Calculated properties

wurtzite AlN (space group P63mc), Si on Al's site, charge 0, spin 1/2, about Cs symmetry, nucleus: Al with 4 N at 1.87 to 1.90 Å, 3.13 Å from the atom with the most spin, mean of 2 alike by r2SCAN on HSE06 geometries (remark: this charge is never the stable one) -> quadrupole coupling eQVzz/h of ²⁷Al -2.32 MHz, net spin on the atom (in its Voronoi cell) 0.013 electrons
alpha-alumina, defect pair of a missing oxygen atom and a missing oxygen atom, charge -1, spin 1/2, about Ci symmetry, nucleus: Al with 5 O at 1.88 to 1.98 Å, 2.86 Å from the atom with the most spin, mean of 2 alike by r2SCAN on HSE06 geometries (remark: the sign means little, as η is near 1) -> quadrupole coupling eQVzz/h of ²⁷Al -3.74 MHz